Computed values

SnMoS₄ (space group P3m1, No. 156) by r2SCAN+rVV10 => E_form -0.58 eV atom⁻¹
YAl2N3 (space group Cmc21), -2% uniaxial strain along [010] by HSE06@PBE => calculated bandgap energy 3.54 eV
ordered PbZr₀.₅Ti₀.₅O₃ (space group P4/mmm, No. 123) by PBE (remark: doubtful) => me* 0.79 m₀
B2 cobalt aluminide, +2% (001) biaxial strain by PBEsol => density of electronic states g(E) within roughly 0.2 eV on either side of the Fermi level 0.464 states/eV per atom, mean carrier speed at the Fermi energy 2.739 10⁵ m/s, strain energy 9.510 meV per atom, mean biaxial stress (tension positive) 6.327 GPa
ordered AlP₀.₅As₀.₅ (space group R3m, No. 160) by HSE06@PBE => calculated minimum direct energy gap 3.007 eV
BiVSe₄ (space group Cmcm, No. 63) by PBEsol => average volume per atom 28.4 Å3/atom
HfSiC₂ (space group R3m, No. 160), 9 GPa by SCAN => average volume per atom 12.5 Å3/atom
MnP-type iron arsenide (space group Pnma, No. 62) by WC => highest spin magnetic moment among all atomic sites 1.273 μB; vs observed: ordered moment 0.51 μB (MnP type, for Fe, double-helix order)
MoReS4 (space group P-6m2) by PBE+D3(BJ) => average volume per atom 17.0 Å3/atom
CoAuSn₈ (space group C222, No. 21), lattice fixed to that of PdAuSn₈ by r²SCAN => density of electronic states g(E) within roughly 0.2 eV on either side of the Fermi level 0.387 states/eV per atom
hcp Al (space group P63/mmc) by PBE (remark: without LO-TO splitting) => maximum zone-center phonon frequency (no LO-TO splitting) 310 cm-1
InAlP2 (space group P3m1) by PBE => shear modulus (VRH average) 37.03 GPa, Young's modulus (Voigt–Reuss–Hill average) 94.37 GPa, C11 122.4 GPa, C12 47.79 GPa, C13 35.31 GPa